Computed values

CdCo$_3$Al$_2$ (P4/mmm, no. 123) / AM05 / mean atomic volume 12 Å³/atom
Y$_3$Tl$_3$ZrTe$_8$ (R$\bar{3}$m, no. 166) / PBEsol / mean atomic volume 34 Å³/atom